DFT results

Task: estimate the r2SCAN+U result for Tl2CuPdF6 in I4/mmm.
Answer: highest spin moment in any atom-centred sphere 1.34 μB

Q: What does r2SCAN+rVV10 give for Co$_{2}$NbTe$_{3}$ in P2$_{1}$/m?
A: The highest spin moment in any atom-centred sphere is 1.64 μB.

Task: estimate the r2SCAN+rVV10 result for Cs2LiRuCl6 in P-3m1.
Answer: highest spin moment in any atom-centred sphere 0.73 μB

Task: estimate the r2SCAN meta-GGA result for CaFeCuC in P4/nmm.
Answer: highest spin moment in any atom-centred sphere 0.90 μB